DFT results

| Compound | System | Theory | Result |
|---|---|---|---|
| intermediate in the aqueous cleavage of the Zr-N bond of Zr(OH)3-NH2 (a cluster model of the oxidised surface of a nitride of Zr) by HCl | 3 further explicit waters, etchant at 1 mol/L, its parts already together, a path on which the metal first binds the new group; at this point: with the bond whole and a new group other than water on the metal | B3LYP-D4/C-PCM | length of the Zr–N bond to the leaving group 2.394 Å; length of the new Zr-Cl bond 2.579 Å; angle between the newly formed bond and the leaving-group bond 81 ° |
| gaseous Zr(NEtMe)⁻ | triplet, anion of: (ethylmethylamido)zirconium | ωB97X-D3(BJ) | d(Zr–N) 2.082 Å |